First-principles data

## Ti4Mn (space group P213)
DFT (r2SCAN) results
shear modulus: 24 GPa
Young's modulus: 66 GPa

## Mo4Fe4GeSi3 (space group Pm)
DFT (r2SCAN) results
shear modulus: 93 GPa
Young's modulus: 241 GPa

## Zn2As2O7 (space group C2/m)
DFT (r2SCAN) results
shear modulus: 23 GPa
Young's modulus: 66 GPa

## Cr4ZnGaC2 (space group P63/mmc)
DFT (r2SCAN) results
shear modulus: 75 GPa
Young's modulus: 190 GPa

## Fe2MoO6 (space group R3m)
DFT (r2SCAN) results
shear modulus: 35 GPa
Young's modulus: 93 GPa

## CaFe2O3 (space group Pmmn)
r²SCAN+U results
shear modulus: 63 GPa
Young's modulus: 160 GPa

## Mg3Si4(BF4)6F16 (space group P-3)
DFT (r2SCAN) results
shear modulus: 9 GPa
Young's modulus: 22 GPa

## LiCa2Cu4FeO8 (space group P-4m2)
r²SCAN+U results
shear modulus: 66 GPa
Young's modulus: 172 GPa

## MgNi2Bi4 (space group Cmcm)
r²SCAN+rVV10 results
shear modulus: 20 GPa
Young's modulus: 52 GPa

## TlAsO3 (space group P21)
DFT (r2SCAN) results
shear modulus: 5 GPa
Young's modulus: 14 GPa

## TaOs3 (space group Pm-3m)
DFT (r2SCAN) results
shear modulus: 180 GPa
Young's modulus: 462 GPa

## MnFeAl2 (space group I-4m2)
DFT (r2SCAN) results
shear modulus: 52 GPa
Young's modulus: 138 GPa

## MnVO2 (space group R-3m)
r²SCAN+U results
shear modulus: 73 GPa
Young's modulus: 193 GPa

## V3Ni2Ge (space group Fd-3m)
DFT (r2SCAN) results
shear modulus: 101 GPa
Young's modulus: 257 GPa

## FePdAs3Se (space group P21)
DFT (PBEsol) results
shear modulus: 57 GPa
Young's modulus: 150 GPa

## Cr4CH2 (space group Pbam)
DFT (r2SCAN) results
shear modulus: 117 GPa
Young's modulus: 255 GPa